Simulation summary

When the reaction O-H* + TiCl4 → O-TiCl3* + HCl at a full inhibitor layer of acetic acid (bound by AcOH + OH* → C2H3O2* + H2O; 3.4 per nm²), less one molecule per cell, on a-SiO2 with a surface OH coverage of 4.1 per nm² (1.45 nm² surface unit cell, gas-phase pressure of 10 Pa) is calculated with transition-state theory on r2SCAN+rVV10 (remark: not checked against measurements; one patch of a glass that a learned potential made; the slab has a lower form; with estimated vibrations), the Arrhenius activation energy of the surface reaction starting from the adsorbed state at 250 °C is 0.95 eV, the log10 of the attempt frequency for reaction from the adsorbed state in s⁻¹ at 250 °C is 13.1, the base-10 logarithm of the unimolecular rate constant from the adsorbed state in s⁻¹ at 250 °C is 3.9, the log10(k_rev/s⁻¹) at 250 °C is 6.9, the Arrhenius activation energy of the gaseous product's desorption step, 250 °C is 0.41 eV and the base-10 logarithm of the Arrhenius A factor for release of the gaseous product from the surface, in s⁻¹, at 250 °C is 15.2.

We ran RPBE//rev-vdW-DF2 on SiH2Cl2(ads) → SiHCl2(ads) + H(ads) on Si-terminated Mo5Si3(110) (remark: not checked against measurements) and found that its reaction energy with each species adsorbed separately is -0.77 eV.

When a substitutional In impurity at a lattice site 4.4 Å beneath the (110) surface of W is calculated with RPBE on rescaled rev-vdW-DF2 geometries (remark: the same calculation in rev-vdW-DF2 missed its lab check on pure metals), the substitutional incorporation energy (In source: gaseous InH3 minus 3/2 H2, W sink: crystalline W) is 0.34 eV.

When the reaction [C6H4N3]* + MoO2Cl2 → Cl* + [C6H4N3]MoO2Cl at a full inhibitor layer of benzotriazole (bound by benzotriazole + NH2* → C6H4N3* + NH3; 3.4 per nm²), less one molecule per cell, on amorphous Si3N4 film surface with NH2 and NH site densities of 4.3 and 4.3 nm⁻², respectively (1.16 nm² surface unit cell, gas-phase pressure of 10 Pa) is calculated with transition-state theory on HSE06-D3(BJ)//r2SCAN+rVV10 (remark: not checked against measurements; from a constrained structure, not a true saddle; its edge-sharing tetrahedra may be unusually reactive; one patch of a glass that a learned potential made; the slab has a lower form; with estimated vibrations), the log10 of the net turnover frequency in s⁻¹ at 250 °C, neglecting competing reactions is 0.2, the log10 of the net turnover frequency in s⁻¹ at 400 °C, neglecting competing reactions is 0.3 and the log10 of the net turnover frequency in s⁻¹ at 550 °C, neglecting competing reactions is 0.3.

When an isolated slab with 5 metal-atom layers built from bulk P42/nmc HfO2 in the (101) orientation (Miller indices referred to a 3.6 × 3.6 × 5.2 Å cell, 3 H2O adsorbed per 45 Å² surface cell on each side) is calculated with one-shot HSE06 on r2SCAN+rVV10 orbitals and geometries (remark: not checked against measurements; it may have no barrier to the lower form; only metastable), the energy with respect to the bulk monoclinic (P21/c) phase and isolated H2O at 0 K is 148.3 meV per cation.

We ran DD-RSH-CAM on Mo_Hf in HfO4Si [I41/amd] (remark: a further charge may be stable; the carriers may be the host's own; a charge may not be stable) and found that its lowest stable charge state is -4 e.

We ran PBEsol + Boltzmann transport with a constant relaxation time on D022 Al3V (structure optimized with r2SCAN) (remark: the same calculation in r2SCAN missed its lab check on Hall coefficients for a constant mean free path; the mean Hall coefficient's sign depends on the scattering that is assumed) and found that its ordinary low-field Hall coefficient RH for B ∥ a at 295 K (negative for electrons) is -66.2 ×10⁻¹⁰ m³/C, its initial slope dρ_H/dB of the ordinary Hall resistivity at 295 K for B ∥ c (negative if electron-like) is 4.52 ×10⁻¹⁰ m³/C and its 295 K ordinary Hall coeff. (low field, avg. over directions, − for electrons, + for holes) is -42.6 ×10⁻¹⁰ m³/C.

We ran DFT (r2SCAN) on an In atom (with a share of the trapped electrons; neighbours O at 2.10, 2.21, 2.22 and 2.24 Å; nearest metal In at 2.80 Å; 4.08 Å from the defect) at interstitial H (charge -1; as a hydroxyl; nearest metals Ga at 2.4 Å, Ga at 2.5 Å, Zn at 2.5 Å, Ga at 2.6 Å and In at 2.7 Å) in amorphous InGaZnO4 cooled from the melt at 3 K/ps (remark: a learned potential made the glass; metals trap two of the electrons, and in HSE06 such forms are almost never as stable as charge +1; includes a lasting rearrangement of the glass) and found that its s-electron gain inside the atomic sphere vs. the same atom with no defect is 0.14.

When Au_C in C [Fd-3m] (q = -1, spin state 2S = 2) is calculated with DFT (r2SCAN) (remark: rough, as its spin state depends on the k-points), the Au off-site displacement Δr is 0.08 angstrom.

When the gas-phase reaction SiH2(CH3)2 → C2H6 + SiH2 is calculated with ωB97M(2)//PBE0-D3(BJ) (remark: not checked against measurements), the ΔrH(298 K) is 273.0 kJ/mol.

When B2OsW2 [Pnnm] (r2SCAN cell and atomic positions, with b > a > c) is calculated with hybrid DFT (HSE06), the ρλ along the a axis at constant λ is 21.3 ×10⁻¹⁶ Ω m², the resistivity–mean free path product for transport along b, constant-λ approximation is 16.0 ×10⁻¹⁶ Ω m², the resistivity–mean free path product for transport along c, constant-λ approximation is 11.0 ×10⁻¹⁶ Ω m² and the ρ×λ figure of merit (constant mean free path, from the isotropic average of the conductivity tensor) is 15.0 ×10⁻¹⁶ Ω m².

We ran PBEsol at r2SCAN's lattice on the O_i-O_i associate in diamond cubic Si [Fd-3m] (q = 0, point group Cs) and found that its ⟨d(O–Si)⟩ over 2 Si neighbors of one of the two O in the defect (64-site cell, single k-point) is 1.653 angstrom and its average O–Si bond length (2 bonds) for the second of the defect's two O atoms (64-site supercell, single k-point) is 1.661 angstrom.

When B2OsSc [Pnma] (r2SCAN cell and atomic positions, with c > a > b) is calculated with DFT (PBEsol), the ρλ along the a axis at constant λ is 24.6 ×10⁻¹⁶ Ω m², the resistivity–mean free path product for transport along b, constant-λ approximation is 30.6 ×10⁻¹⁶ Ω m², the resistivity–mean free path product for transport along c, constant-λ approximation is 33.9 ×10⁻¹⁶ Ω m² and the ρ×λ figure of merit (constant mean free path, from the isotropic average of the conductivity tensor) is 29.2 ×10⁻¹⁶ Ω m².

When the reaction Co(CO)4(g) → Co(s) + 2 C(s) + 2 CO2(g) is calculated with r2SCAN+rVV10//rev-vdW-DF2 (remark: this method missed its lab check, putting depositions too far uphill), the electronic reaction energy ΔEr is -2.86 eV, the Gibbs free energy of reaction at 200 °C and 1 bar partial pressure of each gas is -2.93 eV, the Gibbs free energy of reaction at 300 °C and 1 bar partial pressure of each gas is -2.95 eV and the Gibbs free energy of reaction at 400 °C and 1 bar partial pressure of each gas is -2.97 eV.

We ran DFT (PBEsol) on rutile TiO2 ((100) film strained 25% of the way to the lattice of RhO2, space group Pnn2, the ideal rutile cell's axes) (remark: not checked against measurements; functionals disagree on whether it's polar; the cell is polar, so this may be a frozen ferroelectric's response; undoped rutile TiO2 comes out much too soft) and found that its ionic polarization calculated from formal charges is 12.6 μC cm⁻².

When H interstitial in an amorphous Ga-Zn mixed oxide (Ga:Zn = 2:1 by moles of metal) (168-atom cell, configuration 7, Fermi energy at the conduction band edge, ½H2 reference) is calculated with HISS (remark: a learned potential made the glass; not checked against measurements), the formation energy at the most stable site in charge state +1 is -0.03 eV and the ΔEf(q = -1) at the lowest-energy site, with q = -1 limited to the hydride is -0.29 eV.

When the ligand transfer F* + SiCl2(CH3)2 → Cl* + SiFCl(CH3)2, which hands Cl to a top Al atom (originally bonded to 3 O and 3 F) on fluorinated α-Al2O3(0001), with 15.3 F per nm² (1.37 nm² cell) is calculated with rev-vdW-DF2//r2SCAN+rVV10 (remark: not checked against measurements; a surface atom is also pulled from its site; the product has a lower form), the reaction energy from the separated reactants to the separated products is 2.49 eV and the desorption energy of the product molecule is 1.09 eV.

When Hf0.5Zr0.5O2:La,Ta (6.25 and 6.25 cat%, respectively) in the monoclinic P21/c phase (εxx = εyy = 0% referred to the polar phase's (001) plane, this phase's own lowest-energy orientation, one SQS realization, Hf14Zr14La2Ta2O64) is calculated with DFT (r2SCAN) (remark: not checked against measurements), the smallest pseudocubic lattice constant is 5.089 angstrom, the pseudocubic lattice parameter bpc, with apc ≤ bpc ≤ cpc is 5.291 angstrom and the longest pseudocubic lattice parameter is 5.321 angstrom.

We ran ωB97X-D3(BJ) on gaseous PS (name: phosphorus monosulfide) and found that its internuclear separation R(P–S) is 1.880 angstrom.

When a free pair of neutral rubidium and antimony atoms (lowest-energy electronic solution found, vs. two non-interacting atoms) is calculated with scalar-relativistic ωB97M-V (remark: not checked against measurements), the interaction energy at a separation of 1.3 Å is 75.55 eV, the interaction energy at a separation of 1.4 Å is 52.49 eV, the interaction energy at a separation of 1.5 Å is 36.46 eV, the interaction energy at a separation of 1.6 Å is 25.32 eV, the interaction energy at a separation of 1.8 Å is 12.25 eV and the interaction energy at a separation of 2 Å is 5.931 eV.

When a free-standing (110) film of 8 cation layers cut from monoclinic (P21/c) Hf0.5Zr0.5O2 (Hf and Zr in alternate planes, with 3 H2O taken up on each face per 38 Å² cell) is calculated with r2SCAN+rVV10 (remark: not checked against measurements; sensitive to the arrangement of H), the layer-resolved ECoN, cation layer 1 from the higher-E_vac surface is 6.6, the layer-resolved ECoN, cation layer 2 from the higher-E_vac surface is 6.8, the layer-resolved ECoN, cation layer 3 from the higher-E_vac surface is 6.7, the layer-resolved ECoN, cation layer 4 from the higher-E_vac surface is 6.8, the layer-resolved ECoN, cation layer 5 from the higher-E_vac surface is 6.8 and the layer-resolved ECoN, cation layer 6 from the higher-E_vac surface is 6.7.

We ran ωB97M-V/C-PCM//B3LYP-D4 on aqueous Si–Si bond cleavage in Si(SiH3)(OH)2-SiH3 (a cluster model of silicon) by H2O with the assistance of HF (1 M etchant, +3 explicit H2O, direct reaction, no adduct formed) (remark: this method missed its lab check) and found that its reactant-complex free energy at 25 °C, referenced to the free reactants is 30.7 kJ/mol, its Gibbs free energy of TS1 (Si–O formation, Si–Si cleavage and H transfer) relative to the separated reactants at 25 °C is 107.0 kJ/mol, its relative free energy of the post-cleavage intermediate carrying a new group on its center (25 °C, sum of isolated reactants set to zero) is 110.1 kJ/mol, its G_rel of the 2nd TS (2 H transfers, T = 25 °C, zero at isolated reactants) is 112.5 kJ/mol and its Gibbs free energy change from the separated reactants to the product complex at 25 °C is -87.6 kJ/mol.

We ran rev-vdW-DF2 on atomic H adsorbed on Mo(110) precovered with 10.7 H per nm² (1.12 nm² cell) (remark: this method missed its lab check on clean surfaces) and found that its H2(g)-referenced formation energy is -0.64 eV and its E_ads − E_ads(clean surface), positive if weaker is 0.07 eV.

When the first transition state in the aqueous cleavage of the B-O bond of B(OH)2-OSi(OH)3 (a cluster model of borosilicate glass) by HF with HCl (3 further explicit waters, etchant at 1 mol/L, its parts already together, associative path; at this point: B-F forms and H transfer) is calculated with B3LYP-D4/C-PCM, the B-O bond distance (bond to the leaving group) is 1.395 angstrom, the magnitude of the imaginary vibrational frequency is 395 cm⁻¹, the boron–fluorine separation along the forming bond is 1.855 angstrom and the angle between the incoming and leaving groups at the reaction center is 101 deg.